Computed values

compound & symmetry & case & theory & result \\
\hline
Ga7N6 & R3m & - & r²SCAN & absolute reflectance anisotropy between polarizations at 555 nm 16 points \\
WMoO6 & Pc & - & r²SCAN & volumetric mass density 5.91 g/cc; energy above the convex hull of competing phases 4 meV per atom; energy of cohesion 6.02 eV per atom \\
MgTa$_{2}$Se$_{4}$ & Pnnm & - & HSE06 & calculated direct band gap 1.14 eV \\
CsNi$_{2}$P$_{2}$ & C2/m & (001) facet, spin-paired calculation & r²SCAN & surface energy per unit area 0.35 J/m2 \\
SrMg$_{3}$Zn$_{2}$ & P6/mmm & - & r²SCAN & G-modulus 24 GPa; modulus of elasticity in tension 60 GPa \\
MgBiSb$_{2}$ & P2$_{1}$/m & - & r2SCAN+rVV10 & volumetric mass density 7.01 g/cc; energy of cohesion 2.56 eV per atom; density of states at the Fermi energy 0.488 per eV per atom \\
ordered Ge$_{0.2}$Si$_{0.8}$C & Imm2 & - & r²SCAN & bulk modulus 220 GPa \\
Ba$_{2}$CeS$_{4}$ & Pbam & (101) facet & r2SCAN+rVV10 & surface energy per unit area 0.68 J/m2 \\
NaInSe$_{2}$ & R$\bar{3}$m & - & r2SCAN+rVV10 & magnetic moment 0.00 Bohr magnetons per atom \\
Cs$_{3}$SrBiZrTe$_{3}$ & P$\bar{1}$ & - & HSE06 & calculated direct band gap 1.91 eV \\
Y4Ni3ZrO14 & Pmna & - & r2SCAN+U & four-phonon contribution to the total scattering rate of heat-carrying phonons at 300 K (BTE, r2SCAN+U) 13.8 % \\
ordered BSe$_{0.5}$S$_{0.5}$ & P2$_{1}$3 & - & HSE06 & magnetic moment 0.00 Bohr magnetons per atom \\